Simulation summary

| formula | symmetry | case | functional | remark | result |
|---|---|---|---|---|---|
| K3BiO4 | P-1, #2 | (110) facet, 7.6 Å film | HISS+SOC | - | IP 5.75 eV |
| Rh3Ni | Pmmm | neutral Ni-on-Rh antisite (next to 2 Ni and 10 Rh), 32-atom cell, Rh-rich | MACE-MPA-0 (machine-learned potential) | doubtful: the cells may differ in a second way, such as a distortion that only some of them made, so their differences needn't come from the stated change | E_form 0.00 eV |
| Ga8Te4SeS3 | Pm, #6 | tellurium-site phosphorus (P_Te) (site 4 of 4), 1 in 8 | r²SCAN+D3(BJ) | - | ΔE_sub 1.05 eV |
| Y3Ru2Ni | P4/mmm, #123 | - | LDA | doubtful: it includes the strain energy of another functional's geometry | formation energy -0.31 eV atom⁻¹ |
| IrCo6Pt | P-6m2, #187 | neutral platinum-on-cobalt antisite (Pt_Co) (site 1 of 2), 24-atom cell | r2SCAN | - | avg. 1NN radial relaxation around the defect (+ outward, − inward) 0.040 Å; largest displacement magnitude among host-lattice atoms 0.078 Å |
| GeAl2O4 | Ama2 | neutral O vacancy (site 3 of 3), 42-atom cell | HSE06 | - | calculated maximum gap around the Fermi energy 3.832 eV; calculated occupied-unoccupied gap 3.832 eV |
| PbSn2Te3 | Immm, #71 | - | PET-OMat-S (machine-learned potential) | - | formation energy -0.33 eV atom⁻¹ |
| Hf3ZrSeTe7 | - | sheet | r2SCAN | - | IP 4.86 eV |
| L12 TaIr3 | - | tantalum-site zirconium (Zr_Ta), 1 in 8 | PBEsol | - | ΔE_sub -0.40 eV |
| W3Mo5 | Pmm2 | Nb substituting for Mo (site 3 of 5), 1 in 20 | PBEsol | - | mean density of states in a window of roughly ±0.4 eV centred on E_F 0.559 states/eV per atom |
| AgCrTe2 | R-3m, #166 | (10-10) facet, 4.5 Å film | HSE06 | doubtful: it includes the strain energy of another functional's geometry | E_surf 0.47 J m⁻² |
| Eu2H3Br | P-3m1 | (11-20) surface, 7.9 Å film | HSEsol | - | net magnetic moment μ 2.33 μB per atom |
| Zn3In2Se6 | R3, #146 | indium-site lead (Pb_In) (site 2 of 2), 1 in 6 | PBEsol | doubtful | ΔE_sub 1.20 eV |
| Hf2NiCu3Al2 | P3m1 | - | r2SCAN | - | mean density of states in a window of roughly ±0.2 eV centred on E_F 0.370 states/eV per atom |
| HfZrZn4 | F-43m | Y substituting for Hf, 1 in 4 | r²SCAN+rVV10 | - | mean density of states in a window of roughly ±0.4 eV centred on E_F 0.873 states/eV per atom |
| Ag4Al5 | P-1, #2 | (100) facet, 8.1 Å film | MS-B86bl | - | workfunction 4.00 eV |
| YCu3Ga2 | Cmmm, #65 | copper-site zinc (Zn_Cu) (8-fold site), 1 in 18 | PBEsol | - | ΔE_sub -0.10 eV |
| Ca5Sb3 | P63/mcm | Bi substituting for Sb, 1 in 12 | HSE06 | - | ΔE_sub 0.39 eV |
| Yb3Si5 | P31m, #157 | silicon-site indium (In_Si) (3-fold site), 1 in 15 | PET-OMat-S (machine-learned potential) | - | ΔE_sub 1.15 eV |
| Co4InS8 | F-43m | (001) surface, 14.4 Å film | LDA | - | workfunction 5.64 eV |
| ScMnGe | I4/mmm | (001) surface, 20.1 Å film | LDA | - | net magnetic moment μ 0.45 μB per atom |
| Ta4WTe10 | Cm, #8 | tellurium-site bismuth (Bi_Te) (site 5 of 10), 1 in 30 | optB88-vdW | - | mean density of states in a window of roughly ±0.4 eV centred on E_F 0.612 states/eV per atom |
| TiMo3 | Fm-3m, #225 | (110) facet, 4.4 Å film | SCAN+rVV10 | - | workfunction 4.59 eV |
| SiGe7N16 | R-3, #148 | - | r2SCAN | - | ΔE_mix vs. Pa-3 SiN2 and Pa-3 GeN2 7.790 meV per atom |